First-principles data

Formula	Symmetry	System	Theory	Remark	Result
Si(100)-(2×1), with one H on each dimer atom	-	reaction [C4H9O3P]H* + HfCl4 → [C4H9O3P]HfCl3* + HCl at a full inhibitor layer of butylphosphonic acid (bound by BuPO3H2 + H* → PC4H10O3* + H2; 5.1 per nm²), less one molecule per cell,, 1.18 nm² cell, gas at 10 Pa	transition-state theory on optB88-vdW//r²SCAN+rVV10	not checked against measurements; from a constrained structure, not a true saddle; the products lie above the transition state; with estimated vibrations	log10 of the net rate per site in s⁻¹, ignoring competing reactions (150 °C) -0.9; log10 of the net rate per site in s⁻¹, ignoring competing reactions (250 °C) -0.6; log10 of the net rate per site in s⁻¹, ignoring competing reactions (350 °C) -0.5
the gas-phase dissociative electron attachment e⁻ + SiMe2Br → SiMeBr⁻ + CH3	-	-	r²SCAN-D4//ωB97X-D3(BJ)	not checked against measurements	thermochemical threshold energy at 0 K 1.33 eV
4-layer stack of InSe in AbbA BccB CbbC BccB stacking	-	sites lettered from the bottom, anions in capitals	r²SCAN+rVV10	not checked against measurements	share of the conduction band minimum on layer 1 from the bottom 20 %; share of the conduction band minimum on layer 2 from the bottom 31 %; share of the conduction band minimum on layer 3 from the bottom 30 %; share of the conduction band minimum on layer 4 from the bottom 19 %
B4 zinc oxide	-	Ge on the Zn site, charge +2, no free-carrier scattering, 1e20 defects/cm³, averaged over directions	PBEsol (partly with r²SCAN force constants) + T-matrix and Boltzmann transport	the same calculation in r2SCAN missed its lab check on dopants that give free carriers; the defect's scattering is probably a little low	lattice thermal conductivity at 300 K (free paths limited by boundaries to 20 nm) 8.87 W/(m K); lattice thermal conductivity at 300 K (free paths limited by boundaries to 100 nm) 16.6 W/(m K); lattice thermal conductivity at 300 K (free paths limited by boundaries to 1000 nm) 26.9 W/(m K)
reaction Ru(C6H6)(chd)(g) + Al(CH3)3(g) + 3/14 H2(g) → RuAl(s) + chd(g) + 8/7 C6H6(g) + 15/7 CH4(g)	-	chd: 1,3-cyclohexadiene	r²SCAN+rVV10//rev-vdW-DF2	this method missed its lab check, putting depositions too far uphill	electronic reaction energy -3.29 eV; reaction free energy with each gas at 1 bar (200 °C) -4.30 eV; reaction free energy with each gas at 1 bar (300 °C) -4.51 eV; reaction free energy with each gas at 1 bar (400 °C) -4.72 eV
gaseous GeEt2⁺	-	doublet, cation of: diethylgermanium	ωB97X-D3(BJ)	-	Ge-C distance (center to ligand) 1.944 Å; C-Ge-C angle 119 degrees
α-cristobalite SiO2(101) with 4.9 single silanols per nm²	-	Al atom (in CH3AlCl; bonded to C and Cl, and to 2 O of the surface) of the adsorbed product of the step O-H* + AlMe2Cl → O-AlMeCl* + CH4, coverage 0.61 per nm²	PBEsol ΔSCF on r²SCAN+rVV10 geometries	its lab check passed, but had no case like this; its calibration, in a metal, may not carry over; the product may have lower forms	core-level Al 2p3/2 binding energy (from the vacuum level of the adsorbate-free surface, calibrated to one measured line) 79.85 eV
the gas-phase dissociation CaI2 → CaI + I	-	-	ωB97M-V//ωB97X-D3(BJ)	not checked against measurements	bond dissociation energy at 0 K 3.68 eV
oxygen interstitial near the heterointerface of an amorphous HfO2 film on amorphous In3GaZn2O8	-	1.8 Å into the amorphous In3GaZn2O8 from interface 1, bonded to 1 Hf + 1 In + 1 O at charge +2, bonded to 2 Hf + 1 Zn at charge -2	r²SCAN	one site in one model; its depth differs with its charge; the same calculation in HSE06 missed its lab check	effective correlation energy U (charge 0) 1.30 eV; effective correlation energy U (charge -1) -0.37 eV
Pca2_1 HfO2 (111) slab in vacuum (5 cation layers)	-	polar axis c, at -1.5% biaxial strain, with 1 × (OH⁻ added on the positive face and H⁺ added on the negative face) per 44 Å² cell	r²SCAN+rVV10	not checked against measurements	mean bond length of OH bound to 2 cations (at the polarization's positive face) 2.23 Å; mean Bader charge of OH bound to 2 cations (at the polarization's positive face) -0.68 e
4H-SiC	P63mc	interstitial N, 4H polytype, neutral, 1 unpaired electron, 1e20 defects/cm³, averaged over directions	HSE06 (partly with r²SCAN force constants) + T-matrix and Boltzmann transport	the same calculation in r2SCAN missed its lab check; leaves out scattering by the defect's spin or reorientation; from a small supercell, whose images affect the defect strongly	reduction of the lattice thermal conductivity at 300 K 49 %; added thermal resistivity at 300 K 2.0 m K/kW
gas-phase dissociative ionization e⁻ + GeMe2Et → GeMe2 + C2H5⁺ + 2 e⁻	-	-	B2GP-PLYP-D3(BJ)//ωB97X-D3(BJ)	not checked against measurements; a structure keeps a stray imaginary mode	thermochemical threshold energy at 0 K 9.99 eV
I in place of one Mo atom 1.5 Å below the Si-terminated Mo3Si(110) surface	-	I relaxes off the site	r²SCAN+rVV10 on rescaled rev-vdW-DF2 geometries	the same calculation in rev-vdW-DF2 missed its lab check on pure metals; metastable, as the impurity lies lower away from the site	substitution energy (I taken from gaseous HI minus ½ H2, Mo returned to solid Mo) 1.94 eV; segregation energy (from the like site 4.1 Å deep, negative if this site is favored) -3.67 eV
reaction Ru(tmm)(CO)* → Ru(tmm)* + CO* on Ru(0001)	-	tmm: trimethylenemethane	harmonic transition-state theory on RPBE//rev-vdW-DF2	-	log10 of the forward rate constant in s⁻¹ (200 °C) 7.9; log10 of the forward rate constant in s⁻¹ (300 °C) 8.8; log10 of the forward rate constant in s⁻¹ (400 °C) 9.4; log10 of the backward rate constant in s⁻¹ (300 °C, per site at unit coverages) 9.8
Mo(110) surface covered by half a monolayer of oxygen on triply coordinated sites in a (2×1) pattern	-	inhibitor layer of butanethiol (bound by BuSH → C4H9S* + ½ H2), 1.82 nm² cell	r²SCAN+rVV10	this method missed its lab check on layers' densities and losses	reaction energy per added molecule (from 0 to 0.6 per nm²) -2.23 eV; reaction energy per added molecule (from 0.6 to 1.1 per nm²) -2.18 eV; reaction energy per added molecule (from 1.1 to 1.7 per nm²) -2.11 eV; reaction energy per added molecule (from 1.7 to 2.2 per nm²) -2.07 eV; reaction energy per added molecule (from 2.2 to 2.8 per nm²) -2.10 eV; reaction energy per added molecule (from 2.8 to 3.3 per nm²) -1.85 eV
H⁺ release from [Zn(NH3)2(H2O)4]²⁺ yielding [Zn(NH3)2(OH)(H2O)2]⁺ + H2O in water	-	-	ωB97M-V/SMD//B3LYP-D4 with 12 explicit outer waters	this method missed its lab check; the method's mean absolute error on like measurements is 1.6 log units	pKa at 25 °C 8.9; standard Gibbs energy of reaction at 25 °C 50.8 kJ/mol